gas-phase dissociative electron attachment e⁻ + Sn(CH2Ph)Cl3 → Sn(CH2Ph)Cl2 + Cl⁻
functional: B2GP-PLYP-D3(BJ)//ωB97X-D3(BJ)
remark: not checked against measurements
thermochemical reaction threshold ΔE(0 K): 0.11 eV

the gas-phase reaction ZrEt(NMe2)3 → ZrH(NMe2)3 + C2H4
functional: r2SCAN-D4//PBE0-D3(BJ)
remark: not checked against measurements
single-step enthalpy barrier at 298 K: 128.9 kJ/mol

cyclo[CH2CH2CH2CH2CHCH]* → cyclo[CH2CH2CH2CHCHCH]* + H* on W(110)
functional: rev-vdW-DF2
d(C–H) at the transition state for the bond being cleaved: 1.55 Å
ν‡ (magnitude of the imaginary frequency, fixed slab): 941 1/cm
net adsorbate charge at the transition state from Bader analysis: -0.94 e
ΔE_ZPE‡ for the forward reaction: -0.14 eV

gas-phase reaction BiPh3 + NH3 → BiPh2(NH2) + C6H6
functional: r2SCAN-D4//PBE0-D3(BJ)
remark: not checked against measurements; the barrier from the reactants' complex may be much higher
Δ‡H (one step, 298 K, from separated reactants): 142.2 kJ/mol

amorphous oxide with a metal composition of In:Ga:Zn = 5:1:6, In atom (bonded to 5 O; 3.52 Å from the defect) at interstitial H (charge +1; as a hydroxyl; nearest metals Zn at 2.2 Å, Zn at 2.5 Å, In at 2.6 Å, In at 2.7 Å and Ga at 2.9 Å)
functional: HSE06 on r2SCAN geometries
remark: such values missed their lab check, which had only other elements; a learned potential made the glass
C_Q(¹¹⁵In): 207 MHz

N/Ti-terminated TiN(100) with adsorbed C2H5
functional: rev-vdW-DF2
q_Bader(ads): -0.53 e
adsorption-induced work function shift Δφ for a surface area of 1.07 nm² per adsorbate: 0.39 eV
largest harmonic frequency of the adsorbed species: 2958 1/cm

the aqueous cleavage of the Si-O bond of Si(OH)F2-OSiH3 (a cluster model of SiO2) by water, 3 further explicit waters, in pure water, associative path
functional: LC-ωPBE-D3(BJ)/SMD//B3LYP-D4
remark: this method missed its lab check
free energy of the Si–O bond-breaking transition state TS4 relative to the isolated reactants at 25 °C: 45.6 kJ/mol
ΔG of the product complex vs. separated reactants (25 °C): 18.9 kJ/mol

alpha-aluminum(III) oxide [R-3c], (O_i + O_i) complex, charge -1, spin 1/2, about C1 symmetry, nucleus: O with 3 Al at 1.85 to 1.91 Å and 1 O at 1.90 Å, part of the defect and with the most spin
functional: HSE06 hybrid DFT
remark: this charge is never the stable one
isotropic ¹⁷O HFCC: -42.5 MHz
axial component of the ¹⁷O hyperfine tensor, (A∥ − A_iso)/2: -83.2 MHz
¹⁷O NQCC: -7.06 MHz
ηQ: 0.48
net unpaired spin inside the atomic Voronoi polyhedron: 0.472 electrons
s-orbital spin population in the atom's PAW sphere: 0.008 electrons

amorphous InGaZnO4 (cooled at 3 K/ps), O atom (bonded to 2 In, 1 Ga and 1 Zn; 3.62 Å from the defect) at an O vacancy holding one H (charge +1; as H on metal; the missing O was bonded to 3 In; nearest metals In at 2.1 Å, In at 2.1 Å, In at 2.2 Å, Zn at 2.9 Å and Ga at 3.4 Å)
functional: HSE06 on r2SCAN geometries
remark: such values missed their lab check; a learned potential made the glass
nuclear quadrupole coupling constant C_Q of ¹⁷O: -2.41 MHz

amorphous Ga-Zn-O with Ga:Zn = 2:1, O atom (bonded to 2 Ga and 1 Zn; 2.70 Å from the defect) at an O vacancy holding two H (charge +2; as one H on metal and a hydroxyl; the missing O was bonded to 3 Ga; nearest metals Ga at 1.6 Å, Ga at 2.0 Å, Ga at 2.7 Å, Ga at 3.4 Å and Ga at 3.4 Å)
functional: LAK on r2SCAN geometries
remark: such values missed their lab check; a learned potential made the glass; includes a lasting rearrangement of the glass
nuclear quadrupole coupling constant C_Q of ¹⁷O: 4.89 MHz

F_O in amorphous In-Ga-Zn-O (In:Ga:Zn = 3:2:1), site-averaged
functional: DD-PBE0
remark: a learned potential made the glass; not checked against measurements
reaction energy ΔE for V_O (charge 0) + ½F2 → filled site (charge +1) with EF at the conduction band minimum (negative if favourable): -4.24 eV
reaction energy ΔE for V_O (charge +2) + ½F2 → filled site (charge +1) with EF at the conduction band minimum (negative if favourable): -4.81 eV

gas-phase dissociation GeCl3(NEt2) → GeCl3 + NEt2
functional: ωB97M-V//ωB97X-D3(BJ)
remark: not checked against measurements
bond dissociation energy (BDE) at 0 K: 3.02 eV

Si27C18O45H54 supercell representing low-k OSG (SiCOH) with 2 terminal methyls per 3 Si, one CO2 molecule, saddle-point configuration at one amorphous cell's bottleneck, nearest atom 1.99 Å from the bottleneck center in the gas-free matrix, minimum penetrant–matrix distance O–H 2.29 Å
functional: r2SCAN+rVV10
remark: the glass is a bond-switching model; one of the path's saddles is unconfirmed, so the barrier may be too low; a lower path may be missing
net AIM charge on the molecule: -0.03 e
r_max (longest bond in the molecule): 1.169 Å
max. atomic displ. (host atoms): 1.23 Å
strain energy stored in the glass: 0.20 eV

wurtzite AlN with B on 12.5% of the cation sites, stress-free, one quasi-random Al42B6N48 cell, single domain
functional: DFT (PBEsol)
remark: not checked against measurements
elastic constant C11: 401 GPa
elastic constant C12: 142 GPa
elastic constant C13: 114 GPa
elastic constant C33: 378 GPa
elastic constant C44: 119 GPa

Si(100)-(2×1), with one H on each dimer atom, reaction Si-H* + AlMe3 → Si-AlMe2* + CH4 (ligand exchange on a hydrogen-ended surface), 1.18 nm² cell
functional: transition-state theory on ωB97M-V//r2SCAN+rVV10
remark: not checked against measurements
log10 k (s⁻¹) for barrier crossing from the adsorbed state, 300 °C: 1.4
log10 k (s⁻¹) for barrier crossing from the adsorbed state, 400 °C: 3.0

clean (001) surface of C54-type TiSi2, reaction MoCp2H2 → MoH2(C5H5)* + C5H5* (MoCp2H2 = bis(cyclopentadienyl)dihydridomolybdenum), 1.57 nm² surface unit cell
functional: r2SCAN+rVV10
remark: this method missed its lab check on barriers; a higher saddle may lie on the way; other bonds change too; the adsorbed molecule has a nearly broken bond; the slab has a lower form
transition-state energy relative to the adsorbed state: 1.20 eV

carbon–manganese neutral-atom pair in isolation, collision treated classically, repulsive wall only, lowest state found, as a function of relative translational energy
functional: scalar-relativistic MP2
remark: not checked against measurements; far from CCSD(T), as second order isn't enough
momentum-transport cross section for collisions at 100 eV: 1.80 Å²
momentum-transport cross section for collisions at 300 eV: 1.06 Å²
momentum-transport cross section for collisions at 1000 eV: 0.486 Å²
momentum-transport cross section for collisions at 3000 eV: 0.197 Å²

the gas-phase ion-pair formation e⁻ + SiF4(NHMe2) → SiF4⁻ + HNMe2⁺ + e⁻
functional: r2SCAN-D4//ωB97X-D3(BJ)
remark: not checked against measurements
thermochemical reaction threshold ΔE(0 K): 8.72 eV

amorphous oxide with a metal composition of In:Ga:Zn = 1:1:2, Ga atom (bonded to 4 O; 3.27 Å from the defect) at interstitial H (charge -1; as H on metal; nearest metals Zn at 1.7 Å, In at 1.9 Å, Zn at 3.2 Å, Ga at 3.3 Å and Ga at 3.3 Å)
functional: HSE06 on r2SCAN geometries
remark: such values missed their lab check; a learned potential made the glass; usually not the lowest form at this charge
quadrupole interaction constant C_Q of the ⁷¹Ga nucleus: -8.3 MHz

SrAlGe [P-6m2], at the r2SCAN equilibrium geometry
functional: HSE06 hybrid DFT
remark: the lattice has imaginary phonons at 295 K in one or more functionals
specific Sharvin conductance, (0001) plane: 0.305 ×10¹⁵ S/m²
specific Sharvin conductance, (10-10) plane: 0.407 ×10¹⁵ S/m²
specific Sharvin conductance, (11-20) plane: 0.404 ×10¹⁵ S/m²
specific Sharvin conductance, (10-11) plane: 0.380 ×10¹⁵ S/m²

N_O in amorphous In-Ga-Zn-O (In:Ga:Zn = 4:1:1), parent site O, CN = 4: Zn (2.02 Å), In (2.16, 2.16, 2.39 Å)
functional: r2SCAN meta-GGA
remark: a learned potential made the glass; not checked against measurements, and a related check on crystals missed; a single hole may be bound too weakly; one site in one model
effective correlation energy U: 0.56 eV

intermediate complex in the ligand exchange Rh(CH2CHCH2)3 + Al(C2H5)3 → Rh(CH2CHCH2)2(C2H5) + Al(CH2CHCH2)(C2H5)2 in the gas phase, spin singlet, original and newly formed bonds coexisting
functional: ωB97X-D3(BJ)
separation of the aluminum and carbon atoms between which the reaction forms a bond: 2.22 Å
Al-C Mayer bond order (bond formed by the reaction): 0.47

first transition state in the aqueous cleavage of the Si-N bond of Si(NH2)2-NH in the ring Si(NH2)2NH(SiH2NH) (a cluster model of silicon nitride) by F⁻, 3 further explicit waters, etchant at 1 mol/L, associative path; at this point: Si-F forms
functional: ωB97M-V/SMD//B3LYP-D4
Si–N(leaving group) Wiberg bond index: 0.71
intrinsic atomic orbital partial charge on the central silicon atom: 1.72 e
charge of the departing N atom in the intrinsic atomic orbital basis: -1.21 e
Si-F WBO (bond being formed): 0.12

gas-phase dissociative electron attachment e⁻ + Ag(dmae) → Ag⁻ + dmae, dmae: 2-dimethylaminoethoxo
functional: PBE0-D3(BJ)//ωB97X-D3(BJ)
remark: not checked against measurements
thermochemical reaction threshold ΔE(0 K): 0.77 eV